Calculated properties

Task: estimate the DFT (PBEsol) result for 6H-SiC (started as P63mc (form 1)).
Answer: structural energy difference relative to the P3m1 form -0.12 meV/atom